Calculated properties

Q: What does r²SCAN give for NiCo$_{2}$MnV$_{2}$Sb$_{3}$ in Imm2?
A: The maximum magnetic moment on an individual atom is 3.97 μ_B, the volume magnetization μ$_{0M}$ is 0.47 T, the abs(P(E$_{F}$)) is 100 % and the FM stabilisation energy against the most favourable competing order is 30 meV per magnetic atom.